First-principles data

r2SCAN+rVV10 gives P on S's site in YAcS3 (space group Pnma) an emission linewidth at RT of 0.62 eV and a Huang-Rhys factor of the defect of 53.1.